Computed values

Crystal & Theory & Remark & Result \\
\hline
Zr(0001) on a NaLuS2(0001) substrate, lattice match 3 & r2SCAN+rVV10 & this method failed a lab check: work of separation & ideal work of separation (W_sep) 0.418 J/m2 \\
Nb4AlC3(0001) on a hexagonal MoS2(0001) substrate & r2SCAN+rVV10 & - & shortest film–substrate distance 2.55 angstrom; interface dipole potential -0.265 eV \\
monolayer ZrS2 on Zn(0001) & r2SCAN+rVV10 with HSE06 band edges & this method failed a lab check: a barrier's change between two contacts, against spectra & Schottky barrier to the conduction band 0.317 eV; Schottky barrier to the valence band 1.67 eV \\
AlB2(0001) on a HfTe2(0001) substrate & r2SCAN+rVV10 & - & ideal work of separation (W_sep) 0.406 J/m2; shortest film–substrate distance 3.39 angstrom; work function of AlB2 minus that of HfTe2 1.21 eV \\
AlAs1−xPx (x = 0.125)/InxGa1−xP (x = 0.875), pseudomorphic on AlAs(001) & HSE06+SOC & - & CBO (In0.875Ga0.125P − AlAs0.875P0.125) -0.225 eV; VBO (AlAs0.875P0.125 − In0.875Ga0.125P) -0.237 eV; computed band gap Eg of AlAs0.875P0.125 1.95 eV; computed band gap Eg of In0.875Ga0.125P 1.49 eV \\
ZnGa2Se4(100) on a cubic C(100) substrate & r2SCAN+rVV10 & - & shortest film–substrate distance 2.01 angstrom \\
KTaO3(110)/InP(110) & r2SCAN+rVV10 with HSE06 band edges & - & VBO (KTaO3 − InP) -3.46 eV; CBO (KTaO3 − InP) -1.41 eV \\
LaSe(100) on an IrO2(110) substrate & r2SCAN+rVV10 & - & ideal work of separation (W_sep) 3.52 J/m2; shortest film–substrate distance 2.41 angstrom; work function of LaSe minus that of IrO2 -3.83 eV \\